DFT results

crystal, symmetry, case, theory, result
TaW3, #71, +3% biaxial strain parallel to (100), DFT (PBEsol), average DOS within approximately ±0.2 eV of the Fermi level 0.410 states/eV per atom; ⟨v_F⟩ 7.315 10⁵ m/s; total energy per atom referenced to zero strain 45.27 meV per atom; mean in-plane normal stress in the tension-positive convention 14.43 GPa
AgPtAu6, #139, at the lattice parameters of MgPtAu6, MS0, average DOS within approximately ±0.2 eV of the Fermi level 0.332 states/eV per atom
Pd4AgGa, #65, -, HSE06 hybrid DFT, average DOS within approximately ±0.2 eV of the Fermi level 0.273 states/eV per atom; G_VRH 36.93 GPa; Hill-averaged Young's modulus 102.4 GPa; Poisson's ratio (Voigt–Reuss–Hill average) 0.387; polycrystalline longitudinal sound velocity 4.264 km s⁻¹; v_t (polycrystal) 1.834 km s⁻¹
LuMnAl, Imma, -, r2SCAN meta-GGA, average DOS within approximately ±0.2 eV of the Fermi level 0.754 states/eV per atom; maximum local spin moment 3.339 μB
TaAu5, #123, -, DFT-LDA, average DOS within approximately ±0.2 eV of the Fermi level 0.457 states/eV per atom
HfTaMo2Ge2, #99, -, DFT-LDA, average DOS within approximately ±0.2 eV of the Fermi level 0.674 states/eV per atom
Lu2AsTe, #194, at the lattice parameters of Sc2AsTe, HSE06 hybrid DFT, average DOS within approximately ±0.2 eV of the Fermi level 0.330 states/eV per atom
Pb2Sn2MgS5, #160, 8 GPa, DFT-LDA, average DOS within approximately ±0.2 eV of the Fermi level 0.047 states/eV per atom